DFT results

We ran transition-state theory on r²SCAN+rVV10 (no better than guessing on published processes) on the initial uptake of (cyclopentadienyl)tris(dimethylamido)hafnium with no inhibitor on Ru(0001)-(2×2)-O (0.25 ML, hcp hollows) vs. amorphous SiO2 with 4.1 OH nm⁻² (10 Pa precursor partial pressure) (remark: this method missed its lab check on sticking probabilities; first steps on ideal surfaces, not a film's selectivity; one patch of a glass that a learned potential made; the slab has a lower form; this approach missed its lab check on selectivity; uptake on O-covered Ru may be too high) and found that its uptake-rate ratio, O-covered Ru over SiO2, as log10, at 150 °C is 0.0, its uptake-rate ratio, O-covered Ru over SiO2, as log10, at 250 °C is 0.0 and its uptake-rate ratio, O-covered Ru over SiO2, as log10, at 350 °C is 0.0.